crystal	space group	system	functional	remark	volume [Å³/atom]
magnesium tin oxide (Mg4SnO5)	I4, No. 79	-	GGA-PBEsol	-	11.5
Ir5Pt3Ni2 intermetallic	Cm, No. 8	Cm order with 52% unlike pairs	r²SCAN	-	14.0
Mo3SnSe2Te6	P3m1, No. 156	-	BEEF-vdW	-	27.1
Pt5NiAu4 intermetallic	P4/mmm, No. 123	-	EAM (force field)	doubtful: it relaxed to a cell whose proportions differ from the given one's by over 8%	15.3